Simulation summary

A metal with a share of the trapped electrons at an O vacancy (charge 0) in amorphous Ga-Zn-O with Ga:Zn = 1:1 was studied in HSE06 ΔSCF on r2SCAN geometries (remark: not checked against measurements; a learned potential made the glass), where its avg. ΔBE(Ga 2p) (10 Ga sites, vs. mean Ga BE of the defect-free film) equals -0.46 eV, its lower end of the range of Ga 2p binding-energy shifts ΔEb at 10 Ga sites (zero at the Ga mean of the film without defects) equals -0.70 eV, its Ga 2p core-level shift (CLS) from the mean Ga 2p BE of the defect-free film, maximum across the 10 sites that are Ga equals -0.10 eV, its Ga 2p binding energy shift scatter (1σ, 10 sites where the selected atom is Ga) equals 0.18 eV, its avg. ΔBE(Zn 2p) (5 Zn sites, vs. mean Zn BE of the defect-free film) equals 0.06 eV and its lower end of the range of Zn 2p binding-energy shifts ΔEb at 5 Zn sites (zero at the Zn mean of the film without defects) equals -0.26 eV.
A vacancy of As next to interstitial H in zinc-blende GaAs (F-43m) (charge +2, atom: Ga with 3 As at 2.39 to 2.40 Å, 2.9 Å from the defect) was studied in PBEsol ΔSCF on r2SCAN geometries (remark: such values missed their lab check, which had only other elements; one k-point can split like atoms by about 0.3 eV; less sure, as charge may have moved towards the hole), where its Ga 2p core-level shift relative to the perfect crystal equals 0.90 eV.
A Ga atom (neighbours O at 1.83, 1.83 and 1.88 Å; H at 1.59 Å; nearest metal Zn at 3.06 Å; 1.59 Å from the defect) at an O vacancy holding two H (charge 0; as two H on metals; the missing O was bonded to 2 Ga and 2 Zn; nearest metals Ga at 1.8 Å, Zn at 2.1 Å, Ga at 2.7 Å, Zn at 2.7 Å and Zn at 3.6 Å) in reduced-density amorphous InGaZnO4 (ρ = 5.24 g cm⁻³) was studied in r2SCAN ΔSCF (remark: not checked against measurements; a learned potential made the glass; includes a lasting rearrangement of the glass), where its core-electron binding energy shift ΔCEBE of Ga 2p from the Ga mean in the defect-free film equals -0.06 eV.
Within r2SCAN ΔSCF on HSE06 geometries, a Ga atom (bonded to 4 O at 1.85 to 2.00 Å; 1.8 Å from the defect's centre; 0.8 Å into the amorphous Al2O3 from the interface) at an O vacancy with added 2 H (charge +4; 0.7 Å into the amorphous InGa3Zn2O8 from the interface) in a stack of amorphous Al2O3 on an amorphous InGa3Zn2O8 substrate (remark: atoms' shifts narrowly missed their lab check; one small model of the interface; includes a wider rearrangement of the stack; the passivant doesn't stay bonded at the defect; includes this model's interface dipole) is found to have a gallium 2p binding energy minus its average over the interior of the amorphous InGa3Zn2O8 lacking the defect of 1.59 eV.
A Ga atom (neighbours O at 1.79, 1.82, 1.83 and 1.92 Å; nearest metal Zn at 2.89 Å) in amorphous indium gallium zinc oxide with an atomic ratio of In:Ga:Zn = 2:2:1 (defect-free, melt-quenched sample 2) was studied in HSE06 ΔSCF on r2SCAN geometries (remark: not checked against measurements; a learned potential made the glass), where its core-electron binding energy shift ΔCEBE of Ga 2p from the Ga mean in the defect-free film equals -0.11 eV.
Within LAK ΔSCF on r2SCAN geometries, the nearest metal to an H on metal at an O vacancy holding one H (charge -1; with two electrons trapped on metals) in amorphous Ga-Zn-O with Ga:Zn = 2:1 (remark: not checked against measurements; a learned potential made the glass; without the cell's charged background, about 0.2 eV higher per unit of positive charge; most sites are probably less stable than at charge +1) is found to have an avg. ΔBE(Ga 2p) (4 Ga sites, vs. mean Ga BE of the defect-free film) of -0.36 eV, a lower end of the range of Ga 2p binding-energy shifts ΔEb at 4 Ga sites (zero at the Ga mean of the film without defects) of -0.81 eV and a Ga 2p core-level shift (CLS) from the mean Ga 2p BE of the defect-free film, maximum across the 4 sites that are Ga of 0.08 eV.
Within PBEsol ΔSCF on HSE06 geometries, a Ga atom (bonded to 3 N at 1.86 to 1.87 Å; 2.4 Å from the defect's centre; 1.7 Å into the GaN from the interface at the N face (000-1) of GaN) at an N vacancy (charge +3; 0.9 Å into the GaN from the interface at the N face (000-1) of GaN) in a stack of pseudomorphic Al0.25Ga0.75N on GaN(0001) (remark: atoms' shifts narrowly missed their lab check; one small model of the interface; the alloy is an ordered stand-in; a final state kept from drawing electrons into an empty level) is found to have a Ga 2p core-level shift (CLS) from the mean binding energy inside the GaN in the absence of the defect of 1.67 eV, an initial-state Ga 2p CLS vs. the mean line of the defect-free GaN interior of 1.83 eV and a Ga 2p CLS, final-state term (zero at the mean line inside defect-free GaN) of -0.16 eV.
A Ga atom (bonded to 1 O at 1.83 Å and 3 N at 1.99 to 2.01 Å; 0.5 Å into the Al0.25Ga0.75N from the interface at the metal face (0001) of Al0.25Ga0.75N) in a stack of SiO2/Al0.25Ga0.75N (polar faces) was studied in r2SCAN ΔSCF on HSE06 geometries (remark: atoms' shifts narrowly missed their lab check; one small model of the interface), where its Ga 2p core-level shift with respect to the mean binding energy in the Al0.25Ga0.75N interior equals 0.23 eV.